DFT results

HfPt2Zn (Pmmn) | r²SCAN | single-crystal elastic constant C11 315 GPa | single-crystal elastic constant C12 98.2 GPa | single-crystal elastic constant C13 176 GPa | single-crystal elastic constant C22 373 GPa | single-crystal elastic constant C23 126 GPa | single-crystal elastic constant C33 307 GPa
ScZr2Cu2 (P4/mbm) | r²SCAN | single-crystal elastic constant C11 160 GPa | single-crystal elastic constant C12 90.8 GPa | single-crystal elastic constant C13 85.8 GPa | single-crystal elastic constant C33 140 GPa | single-crystal elastic constant C44 22.3 GPa | single-crystal elastic constant C66 58.5 GPa
Ag2CdSiSe2S2 (No. 5) | r²SCAN | single-crystal elastic constant C46 -1.7 GPa
Pd3AgAu4 intermetallic (No. 139) | r²SCAN | single-crystal elastic constant C11 190 GPa | single-crystal elastic constant C12 129 GPa | single-crystal elastic constant C13 150 GPa | single-crystal elastic constant C33 187 GPa | single-crystal elastic constant C44 66.7 GPa | single-crystal elastic constant C66 37.9 GPa